Computed values

rock-salt PbSe (Fm-3m), Fe on Pb's site; r2SCAN+rVV10; net atomic charge of Fe from Bader analysis, defect charge state +1 1.12 e; net atomic charge of Fe from Bader analysis, defect charge state 0 0.99 e
amorphous In-Ga-Zn oxide (In:Ga:Zn = 2:3:1), O atom (bonded to 3 In and 1 Ga; 2.84 Å from the defect) at an O vacancy (charge +2; the missing O was bonded to 2 In, 1 Ga and 1 Zn; nearest metals In at 2.1 Å, Ga at 2.2 Å, In at 2.3 Å, Zn at 2.6 Å and In at 3.2 Å); LAK on r2SCAN geometries (remark: such values missed their lab check; a learned potential made the glass); ¹⁷O QCC (C_Q) 2.58 MHz